{"compound": "tetragonal K3BaHf2W2O12", "space_group": "P-4m2, #115", "method": "r²SCAN+rVV10", "net magnetic moment μ [μ_B/atom]": 0.00}
{"compound": "trigonal Cs4Cu6O5", "space_group": "P31m, #157", "method": "r²SCAN+U", "net magnetic moment μ [μ_B/atom]": 0.00}
{"compound": "trigonal Sc2WO6", "space_group": "P321, #150", "method": "HSE06", "net magnetic moment μ [μ_B/atom]": 0.00}
{"compound": "tetragonal CuAuInGaTe4", "space_group": "I-4, #82", "method": "HSE06", "net magnetic moment μ [μ_B/atom]": 0.00}
{"compound": "chalcopyrite CuGaS2", "space_group": "I-42d, #122", "method": "r2SCAN", "net magnetic moment μ [μ_B/atom]": 0.00}
{"compound": "orthorhombic Ta2O5", "space_group": "Pmmn, #59", "method": "r2SCAN", "net magnetic moment μ [μ_B/atom]": 0.00}
{"compound": "WRh2", "space_group": "P21/m", "method": "r2SCAN", "net magnetic moment μ [μ_B/atom]": 0.00}
{"compound": "galena (PbS)", "space_group": "Fm-3m, #225", "method": "r²SCAN+rVV10", "net magnetic moment μ [μ_B/atom]": 0.00}
{"compound": "monoclinic Sn5VO3", "space_group": "P2_1, #4", "method": "r2SCAN", "net magnetic moment μ [μ_B/atom]": 0.00}
{"compound": "Be2SiC2", "space_group": "P-4m2", "method": "r²SCAN+rVV10", "net magnetic moment μ [μ_B/atom]": 0.00}
{"compound": "orthorhombic Li4Lu2HfPt9Be38", "space_group": "Imm2, #44", "method": "r2SCAN", "net magnetic moment μ [μ_B/atom]": 0.00}
{"compound": "trigonal YZrONS", "space_group": "P-3m1, #164", "method": "r2SCAN", "net magnetic moment μ [μ_B/atom]": 0.00}
{"compound": "rhombohedral ZnSi2C2", "space_group": "R-3m, #166", "method": "r2SCAN", "net magnetic moment μ [μ_B/atom]": 0.00}
{"compound": "rhombohedral Ba2Sr2LaAl3Ta2O15", "space_group": "R-3m, #166", "method": "r2SCAN", "net magnetic moment μ [μ_B/atom]": 0.00}
{"compound": "trigonal Pb3Bi2Te6", "space_group": "P3_112, #151", "method": "r²SCAN+rVV10", "net magnetic moment μ [μ_B/atom]": 0.00}
{"compound": "hexagonal BaNb3O6", "space_group": "P-62m, #189", "method": "PBEsol", "net magnetic moment μ [μ_B/atom]": 0.00}